DFT results

the gas-phase reaction e + BF$_3$(NH$_3$) → BF$_2$(NH$_3$) + F⁺ + 2e was studied in ωB97M-V//ωB97X-D3(BJ) (remark: not checked against measurements), where its 0 K thermochemical threshold energy equals 24.85 eV. Within r2SCAN-D4//ωB97X-D3(BJ), the gas-phase dissociative ionization e⁻ + c-C4H7F → C4H6F⁺ (SMILES F[C]1CCC1) + H + 2 e⁻ (parent molecule: fluorocyclobutane) is found to have a 0 K thermochemical threshold energy of 11.06 eV. Within ωB97M-V//ωB97X-D3(BJ), the gas-phase ion-pair formation e⁻ + tBu-dad → (CH3)3CNCH⁺ + (CH3)3CNCH⁻ + e⁻ (parent molecule: 1,4-di-tert-butyl-1,4-diazabutadiene) (remark: not checked against measurements) is found to have a 0 K thermochemical threshold energy of 9.08 eV. Within CCSD(T)//ωB97X-D3(BJ), the gas-phase dissociative ionization e⁻ + P(OH) → P⁺ + OH + 2 e⁻ (remark: not checked against measurements) is found to have a 0 K thermochemical threshold energy of 14.12 eV. CCl⁻ formation by electron attachment to gas-phase CClBr with loss of a neutral bromine atom was studied in r2SCAN-D4//ωB97X-D3(BJ) (remark: not checked against measurements), where its 0 K thermochemical threshold energy equals 1.35 eV. Within r2SCAN-D4//ωB97X-D3(BJ), the gas-phase dissociative electron attachment e⁻ + SiH2Et2 → SiH2Et⁻ + C2H5 (remark: not checked against measurements) is found to have a 0 K thermochemical threshold energy of 2.22 eV. the reaction Sn(SiCl$_3$)Cl$_3$(g) + e⁻ → Sn(SiCl$_3$)Cl$_2$⁺(g) + Cl⁻(g) + e⁻ was studied in B2GP-PLYP-D3(BJ)//ωB97X-D3(BJ) (remark: not checked against measurements), where its 0 K thermochemical threshold energy equals 7.82 eV. Within r2SCAN-D4//ωB97X-D3(BJ), the gas-phase dissociative ionization e⁻ + TaO(OMe)3 → TaO(OMe)2 + OCH3⁺ (rearranged) + 2 e⁻ (remark: not checked against measurements) is found to have a 0 K thermochemical threshold energy of 12.25 eV. the gas-phase dissociative ionization e⁻ + SnMe3(NMe2) → SnMe2(NMe2) + CH3⁺ + 2 e⁻ was studied in PBE0-D3(BJ)//ωB97X-D3(BJ) (remark: not checked against measurements), where its 0 K thermochemical threshold energy equals 12.68 eV. Within B2GP-PLYP-D3(BJ)//ωB97X-D3(BJ), the gas-phase reaction e + SeHI → SeH + I⁺ + 2e (remark: not checked against measurements) is found to have a 0 K thermochemical threshold energy of 11.93 eV. Within B2GP-PLYP-D3(BJ)//ωB97X-D3(BJ), gas-phase dissociative attachment (e + MgF(OH) → OH⁻ + MgF) (remark: not checked against measurements) is found to have a 0 K thermochemical threshold energy of 2.85 eV. Within ωB97M-V//ωB97X-D3(BJ), the gas-phase dissociative electron attachment e⁻ + Ge(NMe2)4 → Ge(NMe2)3 + NMe2⁻ (remark: not checked against measurements) is found to have a 0 K thermochemical threshold energy of 2.67 eV. Within CCSD(T)//ωB97X-D3(BJ), the gas-phase electron–C$_2$F$_5$Cl collision process yielding the C$_2$F$_5$⁺ fragment ion, a neutral Cl atom and 2 free electrons (parent molecule: chloropentafluoroethane) is found to have a 0 K thermochemical threshold energy of 12.88 eV. Within r2SCAN-D4//ωB97X-D3(BJ), Cl⁻ production by DEA to gas-phase ZrFCl with ZrF as the neutral fragment (remark: not checked against measurements; a ground state's spin is unsure) is found to have a 0 K thermochemical threshold energy of 1.78 eV. the gas-phase dissociative electron attachment e⁻ + InF3 → InF2 + F⁻ was studied in ωB97M-V//ωB97X-D3(BJ) (remark: not checked against measurements), where its 0 K thermochemical threshold energy equals 1.02 eV. Within PBE0-D3(BJ)//ωB97X-D3(BJ), the gas-phase dissociative ionization e⁻ + SnH3(vinyl) → SnH3⁺ + C2H3 + 2 e⁻ (remark: not checked against measurements) is found to have a 0 K thermochemical threshold energy of 10.75 eV.